Q: What does HSE06, as a correction to r2SCAN+rVV10 give for the (110) surface plane of cubic ordered AlSb0.125As0.875 (space group F-43m)?
A: The ionisation energy by HSE06 is 5.56 eV and the electron affinity by HSE06 at the most stable face is 3.92 eV.

Q: What does HSE06, as a correction to r2SCAN give for the (100) surface plane of orthorhombic Ti7Sn3O20 (titanium tin oxide) (space group Cmmm)?
A: The ionisation energy by HSE06 is 8.26 eV and the electron affinity by HSE06 is 4.96 eV.

Q: What does HSE06, as a correction to r2SCAN+rVV10 give for the (101) surface plane of orthorhombic lithium carbide (Li2C2) (space group Immm)?
A: The ionisation energy by HSE06 is 6.34 eV and the electron affinity by HSE06 is 1.66 eV.

Q: What does HSE06, as a correction to r2SCAN+rVV10 give for the (010) surface plane of monoclinic CdZn2Te3 (cadmium zinc telluride) (space group Cc)?
A: The ionisation energy by HSE06 is 5.61 eV and the electron affinity by HSE06 is 3.47 eV.

Q: What does HSE06, as a correction to r2SCAN+rVV10 give for the (100) surface plane of monoclinic Na2Mg3F8 (sodium magnesium fluoride) (space group C2/m)?
A: The ionisation energy by HSE06 is 8.33 eV and the electron affinity by HSE06 at the most stable face is -0.81 eV.

Q: What does HSE06, as a correction to r2SCAN give for the (110) surface plane of orthorhombic disilicon dinitride oxide (Si2ON2) (space group Cmc21) (atoms: as cut)?
A: The ionisation energy by HSE06 is 6.92 eV and the electron affinity by HSE06 is 0.34 eV.

Task: estimate the HSE06, as a correction to r2SCAN+rVV10 result for the (010) surface of CsGdHgTe3 (space group Cmcm).
Answer: ionisation energy by HSE06 3.16 eV and electron affinity by HSE06 1.42 eV

Q: What does HSE06, as a correction to r2SCAN+rVV10 give for the (01-12) surface plane of ilmenite sodium bismuthate (space group R-3)?
A: The ionisation energy by HSE06 is 8.11 eV and the electron affinity by HSE06 is 5.42 eV.

Q: What does HSE06, as a correction to r2SCAN+U+rVV10 give for the (11-20) surface of Mg2MnWO6 (space group R3) (remark: a learned potential puts a cut that couldn't be used 0.56 J/m² lower)?
A: The ionisation energy by HSE06 is 6.84 eV and the electron affinity by HSE06 at the most stable face is 3.66 eV.

Task: estimate the HSE06, as a correction to r2SCAN+rVV10 result for the (0001) surface plane of rhombohedral MgGeI2Br2 (space group R-3m).
Answer: ionisation energy by HSE06 6.84 eV and electron affinity by HSE06 at the most stable face 4.01 eV

Task: estimate the HSE06, as a correction to r2SCAN+rVV10 result for the (001) surface plane of orthorhombic silver niobate (AgNbO3) (space group Cmcm) (remark: about 0.4 eV more on a face of like energy; a learned potential puts a cut that couldn't be used 0.21 J/m² lower; the crystal distorts in a learned potential).
Answer: ionisation energy by HSE06 6.45 eV and electron affinity by HSE06 4.09 eV

Q: What does HSE06, as a correction to r2SCAN+rVV10 give for the (010) surface of CsDyHgTe3 (space group Cmcm) (remark: 4f levels left out)?
A: The ionisation energy by HSE06 is 3.01 eV and the electron affinity by HSE06 is 1.32 eV.